Hf4NiCuAs2 in Pm / r²SCAN / hafnium 5d density of states at the Fermi energy per eV per hafnium atom: 0.82 / nickel 3d density of states at the Fermi energy per eV per nickel atom: 0.57 / copper 3d density of states at the Fermi energy per eV per copper atom: 0.17 / arsenic 4s density of states at the Fermi energy per eV per arsenic atom: 0.009 / arsenic 4p density of states at the Fermi energy per eV per arsenic atom: 0.070
cubic HfNiCuZn in F-43m / r²SCAN / hafnium 5d density of states at the Fermi energy per eV per hafnium atom: 1.19 / nickel 3d density of states at the Fermi energy per eV per nickel atom: 0.63 / copper 3d density of states at the Fermi energy per eV per copper atom: 0.18 / zinc 3d density of states at the Fermi energy per eV per zinc atom: 0.014
orthorhombic CaNi5Sn in Pnma / r²SCAN / calcium 3d density of states at the Fermi energy per eV per calcium atom: 0.19 / nickel 3d density of states at the Fermi energy per eV per nickel atom: 0.94 / tin 5s density of states at the Fermi energy per eV per tin atom: 0.074 / tin 5p density of states at the Fermi energy per eV per tin atom: 0.37
monoclinic Y2Zr3Rh4 in P21/c / r²SCAN / yttrium 4d density of states at the Fermi energy per eV per yttrium atom: 0.49 / zirconium 4d density of states at the Fermi energy per eV per zirconium atom: 0.71 / rhodium 4d density of states at the Fermi energy per eV per rhodium atom: 0.20
tetragonal EuRu2GeAs in I4mm / r²SCAN / arsenic 4p density of states at the Fermi energy per eV per arsenic atom: 0.15
ScHfZr2N in P4/mmm / r²SCAN / scandium 3d density of states at the Fermi energy per eV per scandium atom: 1.28 / hafnium 5d density of states at the Fermi energy per eV per hafnium atom: 0.64 / zirconium 4d density of states at the Fermi energy per eV per zirconium atom: 0.86 / nitrogen 2p density of states at the Fermi energy per eV per nitrogen atom: 0.059
tetragonal Ti4RhIn3 in P4/mmm / r²SCAN / titanium 3d density of states at the Fermi energy per eV per titanium atom: 1.29 / rhodium 4d density of states at the Fermi energy per eV per rhodium atom: 0.40 / indium 5s density of states at the Fermi energy per eV per indium atom: 0.022 / indium 5p density of states at the Fermi energy per eV per indium atom: 0.11
tetragonal Ti2RhGe2 in P4/mbm / r²SCAN / titanium 3d density of states at the Fermi energy per eV per titanium atom: 0.93 / rhodium 4d density of states at the Fermi energy per eV per rhodium atom: 0.46 / germanium 4s density of states at the Fermi energy per eV per germanium atom: 0.011 / germanium 4p density of states at the Fermi energy per eV per germanium atom: 0.072
cubic Co24Pt5 in I-43m / r²SCAN / cobalt 3d density of states at the Fermi energy per eV per cobalt atom: 0.85 / platinum 5d density of states at the Fermi energy per eV per platinum atom: 0.46
monoclinic LaAc2ThP4 in P2/m / r2SCAN+rVV10 / lanthanum 5d density of states at the Fermi energy per eV per lanthanum atom: 0.28 / lanthanum 4f density of states at the Fermi energy per eV per lanthanum atom: 0.040 / actinium 6d density of states at the Fermi energy per eV per actinium atom: 0.34 / actinium 5f density of states at the Fermi energy per eV per actinium atom: 0.050 / thorium 6d density of states at the Fermi energy per eV per thorium atom: 0.37 / thorium 5f density of states at the Fermi energy per eV per thorium atom: 0.13
tetragonal YMgAl2 in P4/mmm / r²SCAN / yttrium 4d density of states at the Fermi energy per eV per yttrium atom: 0.53 / aluminum 3p density of states at the Fermi energy per eV per aluminum atom: 0.23
tetragonal Mo2Ir3Zn in P4/mmm / r²SCAN / molybdenum 4d density of states at the Fermi energy per eV per molybdenum atom: 0.62 / iridium 5d density of states at the Fermi energy per eV per iridium atom: 0.45 / zinc 3d density of states at the Fermi energy per eV per zinc atom: 0.016
orthorhombic EuPdZn in Pnma / r²SCAN / europium 5d density of states at the Fermi energy per eV per europium atom: 0.60 / europium 4f density of states at the Fermi energy per eV per europium atom: 0.46 / palladium 4d density of states at the Fermi energy per eV per palladium atom: 0.13 / zinc 3d density of states at the Fermi energy per eV per zinc atom: 0.006
tetragonal SrPt2SnSb in P4/nmm / r²SCAN / strontium 4d density of states at the Fermi energy per eV per strontium atom: 0.39 / platinum 5d density of states at the Fermi energy per eV per platinum atom: 0.31 / tin 5s density of states at the Fermi energy per eV per tin atom: 0.046 / tin 5p density of states at the Fermi energy per eV per tin atom: 0.31 / antimony 5s density of states at the Fermi energy per eV per antimony atom: 0.041 / antimony 5p density of states at the Fermi energy per eV per antimony atom: 0.51
tetragonal SrTcPH in P4/nmm / r²SCAN / strontium 4d density of states at the Fermi energy per eV per strontium atom: 0.087 / technetium 4d density of states at the Fermi energy per eV per technetium atom: 1.32 / phosphorus 3p density of states at the Fermi energy per eV per phosphorus atom: 0.15 / hydrogen 1s density of states at the Fermi energy per eV per hydrogen atom: 0.010
rhombohedral InSnSbSe in R3m / r2SCAN+rVV10 / selenium 4p density of states at the Fermi energy per eV per selenium atom: 0.12
SrCo2As2 in I4/mmm / r²SCAN / strontium 4d density of states at the Fermi energy per eV per strontium atom: 0.33 / cobalt 3d density of states at the Fermi energy per eV per cobalt atom: 0.71 / arsenic 4s density of states at the Fermi energy per eV per arsenic atom: 0.021 / arsenic 4p density of states at the Fermi energy per eV per arsenic atom: 0.29
Mn2Si in I4/mmm / r²SCAN / manganese 3d density of states at the Fermi energy per eV per manganese atom: 0.39 / silicon 3p density of states at the Fermi energy per eV per silicon atom: 0.045
hexagonal ScZrP in P-62m / r²SCAN / scandium 3d density of states at the Fermi energy per eV per scandium atom: 0.66 / zirconium 4d density of states at the Fermi energy per eV per zirconium atom: 0.75 / phosphorus 3p density of states at the Fermi energy per eV per phosphorus atom: 0.070
tetragonal SrScSb in P4/nmm / r2SCAN+rVV10 / strontium 4d density of states at the Fermi energy per eV per strontium atom: 0.58 / scandium 3d density of states at the Fermi energy per eV per scandium atom: 0.91 / antimony 5s density of states at the Fermi energy per eV per antimony atom: 0.010 / antimony 5p density of states at the Fermi energy per eV per antimony atom: 0.064
Th4P3S in R-3m / r²SCAN / thorium 6d density of states at the Fermi energy per eV per thorium atom: 0.65 / thorium 5f density of states at the Fermi energy per eV per thorium atom: 0.41 / phosphorus 3p density of states at the Fermi energy per eV per phosphorus atom: 0.086 / sulfur 3p density of states at the Fermi energy per eV per sulfur atom: 0.063
LaIr2PdAl4 in R-3m / r²SCAN / lanthanum 5d density of states at the Fermi energy per eV per lanthanum atom: 0.73 / lanthanum 4f density of states at the Fermi energy per eV per lanthanum atom: 0.11 / iridium 5d density of states at the Fermi energy per eV per iridium atom: 0.36 / palladium 4d density of states at the Fermi energy per eV per palladium atom: 0.14 / aluminum 3p density of states at the Fermi energy per eV per aluminum atom: 0.24
BaLa2Mn6Si6 in I4/mmm / r²SCAN / barium 5d density of states at the Fermi energy per eV per barium atom: 0.16 / lanthanum 5d density of states at the Fermi energy per eV per lanthanum atom: 0.35 / lanthanum 4f density of states at the Fermi energy per eV per lanthanum atom: 0.078 / manganese 3d density of states at the Fermi energy per eV per manganese atom: 0.49 / silicon 3p density of states at the Fermi energy per eV per silicon atom: 0.19
orthorhombic Ti2NbRh5 in Pbam / r²SCAN / titanium 3d density of states at the Fermi energy per eV per titanium atom: 0.34 / niobium 4d density of states at the Fermi energy per eV per niobium atom: 0.58 / rhodium 4d density of states at the Fermi energy per eV per rhodium atom: 0.29